Simulation summary

Calculations on HNMe2 adsorbed on bare bixbyite In2O3(111) (adsorbed without dissociation, 0.56/nm²) with RPBE-D3//r2SCAN+rVV10 yield an adsorption energy (negative if bound) of -1.13 eV. With r2SCAN+rVV10, we obtain for wurtzite-type Al0.67Sc0.33N with lutetium substituted on 2.08% of the cation sites (no applied stress, one SQS realization with cell contents Al31Sc16LuN48) an effective coordination number of Al of 4.0, an average first-shell bond length of Al of 1.909 Å, an effective coordination number of Sc of 4.0, an average first-shell bond length of Sc of 2.075 Å, an effective coordination number of Lu of 4.0 and an average first-shell bond length of Lu of 2.137 Å. With r2SCAN+rVV10 on r2SCAN geometries, we obtain for interstitial Li in a-C:H (36 at.% H) (E_F at midgap) (remark: not checked against measurements; the glass is a bond-switching model; no lower charge was tried; charge or spin leaves the guest in some cells) a ground-state charge state of 0.00 e. Calculations on Ga-doped SrHfO3 perovskite with 1 Ga on Hf sites and 1 interstitial hydrogen per 8 f.u. (lowest-energy config. found, stress = 0, SG P1, pseudocubic a ≤ b ≤ c) with DFT-PBEsol (remark: not checked against measurements) yield a cell length a of 4.048 Å, a b of 4.059 Å, a c lattice parameter of 4.072 Å, a formula-unit volume of 66.89 Å3, a mean bridging-anion bond angle between neighbouring octahedra of 156.8 degrees and a largest departure of a unit-cell angle from 90° of 0.5 degrees. With DFT-PBEsol, we obtain for the 90° (pure edge) dislocation with a ⟨100⟩-type Burgers vector in columbium (Im-3m, no. 229) (slip vector ⟨100⟩ on (011), line sense along ⟨011⟩, dipole configuration with 21 Å between the two cores) (remark: not checked against measurements) a minimum relative change in atomic Voronoi volume at the dislocation core, relative to bulk of -10.2 % and a most positive relative deviation of a core atom's Voronoi cell volume from its bulk value of 24.0 %. With DFT (LDA), we obtain for polar orthorhombic Hf0.5Zr0.5O2 (space group 29) with cation-site Al at 6.25% and compensating O vacancies on 1.56% of the O sublattice (-1% biaxially strained (111) film, disorder represented by a single Hf15Zr15Al2O63 SQS, concerted polarization flip along the tetragonal pathway) (remark: not checked against measurements; the tetragonal structure is distorted) an energy barrier to polarisation reversal, ΔE_b of 43.9 meV per formula unit, an E_reversed − E_initial (dopants fixed in place) of 36.2 meV per formula unit and a spontaneous polarisation along c, taken as half the switched charge of 47.3 μC/cm2. Calculations on the reaction [C5H7O2]* + Hf(NMe2)4 → NMe2* + [C5H7O2]Hf(NMe2)3* (Hf(NMe2)4 = tetrakis(dimethylamido)hafnium) at a full inhibitor layer of acetylacetone (enol) (bound by Hacac + OH* → C5H7O2* + H2O; 3.6 per nm²) on amorphous Al2O3 with 7.2 OH per nm² (1.11 nm² cell) with rev-vdW-DF2//r2SCAN+rVV10 (remark: not checked against measurements; one patch of a glass that a learned potential made; the slab has a lower form) yield a ΔE_rxn (separated reactants → adsorbed products) of 0.16 eV. Calculations on the aqueous [Ge(C2O4)2(H2O)2] complex (octahedral, singlet, ligand bound by 4 carboxyl O; ligand, in any protonation state: oxalate) with B3LYP-D4/C-PCM with 12 explicit outer waters yield a mean Ge–O_carboxyl distance of 1.908 Å, a mean Ge–O(aqua) distance of 1.891 Å, a H-bond count with outer waters (solute as donor) of 4 and a number of H-bonds accepted by the solute from the outer waters of 5. With transition-state theory on r2SCAN+rVV10 (no better than guessing on published processes), we obtain for the initial uptake of bis(cyclopentadienyl)dimethylhafnium after the inhibitor aniline (100 Pa; a layer with a one-molecule gap in each cell wherever it stays) on clean W(110) vs. a-Si3N4, σ(NH2) = 4.3 nm⁻², σ(NH) = 4.3 nm⁻² (precursor gas at 10 Pa) (remark: this method missed its lab check on sticking probabilities; first steps on ideal surfaces, not a film's selectivity; one patch of a glass that a learned potential made; the limits are for a further step that takes 1 s or no time; the slab has a lower form; this approach missed its lab check on selectivity; uptake on W(110) is rough) a lower bound on log10 of the ratio of uptake rates, W(110) to Si3N4, at 250 °C of 1.6, a lower bound on log10 of the ratio of uptake rates, W(110) to Si3N4, at 350 °C of -0.8, an upper limit of the common logarithm of the uptake rate on W(110) divided by that on Si3N4, 250 °C of 7.9 and an upper limit of the common logarithm of the uptake rate on W(110) divided by that on Si3N4, 350 °C of 7.7. With DFT-PBEsol, we obtain for LaCu2Si2 (I4/mmm) (r2SCAN structure) a G/A (ballistic) across (001) of 0.511 ×10¹⁵ S/m², a G/A (ballistic) across (100) of 0.486 ×10¹⁵ S/m², a G/A (ballistic) across (110) of 0.460 ×10¹⁵ S/m², a G/A (ballistic) across (101) of 0.493 ×10¹⁵ S/m² and a G/A (ballistic) across (111) of 0.469 ×10¹⁵ S/m². With harmonic transition-state theory on RPBE//rev-vdW-DF2, we obtain for the NiCl2 + SiI3 → NiCl + SiClI3 reaction with all species adsorbed on Ni/Si-terminated NiSi(111) (remark: further bonds break past the saddle) a log10(k_f/s⁻¹) at 200 °C, per site at unit coverages of 6.4, a log10(k_f/s⁻¹) at 300 °C, per site at unit coverages of 7.5 and a log10(k_f/s⁻¹) at 400 °C, per site at unit coverages of 8.4. Calculations on bis(2,4-dimethylpentadienyl)ruthenium adsorbed on a full inhibitor layer of butanethiol (bound by BuSH → C4H9S* + ½ H2; 5.7 per nm²), less one molecule per cell, on bare Ru(0001) (1.57 nm² cell) with transition-state theory on optB88-vdW//r2SCAN+rVV10 (remark: not checked against measurements; with estimated vibrations) yield a log10 of the rate coefficient for molecular desorption in s⁻¹ at 150 °C of 9.9, a log10 of the rate coefficient for molecular desorption in s⁻¹ at 250 °C of 11.6 and a log10 of the rate coefficient for molecular desorption in s⁻¹ at 350 °C of 12.8.